Simulation summary

r²SCAN predicts that cubic NaAu3MnTe4 in P-43m has a formation energy per atom of -0.27 eV atom⁻¹.

MACE-MPA-0+D3(BJ) (machine-learned potential) predicts that monoclinic Ba3Sr2CaO6 in C2 has a formation energy per atom of -2.84 eV atom⁻¹.

RPA@r2SCAN predicts that tetragonal Li2AlBSe4 in I-4 (remark: doubtful: it includes the strain energy of another functional's geometry) has a formation energy per atom of -0.99 eV atom⁻¹.

LAK gives rhombohedral Y2CS in R-3m (remark: doubtful: it includes the strain energy of another functional's geometry) a formation energy per atom of -1.52 eV atom⁻¹.